α-cristobalite SiO2(101) with 4.9 single silanols per nm², reaction O-H* + ZrCp(NMe2)3 → O-Zr(C5H5)(NMe2)2* + HNMe2 (first ligand exchange), 1.63 nm² cell by rev-vdW-DF2//r2SCAN+rVV10 (remark: r2SCAN+rVV10 missed its lab check on barriers; a barrierless path may exist; a higher saddle may lie on the way; the saddle covers only a later part of the step) => activation barrier (from the start of the path) 0.28 eV, transition-state energy (relative to the separated reactants) -0.97 eV, reverse barrier (from the adsorbed products) 0.24 eV, overall barrier (largest rise from any state to a later one, desorption included) 0.28 eV
Si(100)-(2×1), with one H on each dimer atom, etch step (*O)(*Si)(*SiH)SiH + HCl(g) → (*O)(*SiH)SiHCl + *SiH (HCl breaking the Si-Si back bond; O inserted in one of its back bonds), 1.18 nm² cell by r2SCAN+rVV10 (remark: this method missed its lab check on barriers) => activation barrier (from the adsorbed state) 1.46 eV, transition-state energy (relative to the separated reactants) 1.29 eV, reverse barrier 2.23 eV, overall barrier (largest rise from any state to a later one) 1.46 eV